Calculated properties

LDA run on rhombohedral PbSnTe₂ (R3m, no. 160) finished: frequency of the lowest Γ-point optical mode (negative values denote imaginary frequencies) = 50.10 cm^-1
PET-MAD-S 1.6 (machine-learned potential) run on orthorhombic ordered PbSe₀.₅Te₀.₅ (Pmm2, no. 25), +2.4% [010] uniaxial strain finished: frequency of the lowest Γ-point optical mode (negative values denote imaginary frequencies) = -58.00 cm^-1
LDA run on cubic Ca₂C (Fm3̄m, no. 225) finished: frequency of the lowest Γ-point optical mode (negative values denote imaginary frequencies) = 215.8 cm^-1
PBEsol run on triclinic In₅GaAs₃PSb₂ (P1, no. 1), biaxially strained by -1.2% in the (010) plane finished: frequency of the lowest Γ-point optical mode (negative values denote imaginary frequencies) = 38.12 cm^-1